DFT results

1. LuAl₃O₆ (space group R3, #146): SevenNet-0 (machine-learned potential) formation energy -3.15 eV/atom
2. ZnTe (space group P6₃mc, #186), initial space group P63mc, form 1: RPBE (remark: doubtful: it includes the strain energy of another functional's geometry) formation energy -0.47 eV/atom [measured: ZnTe (F-43m): formation enthalpy -30 kcal/mol (298 K)]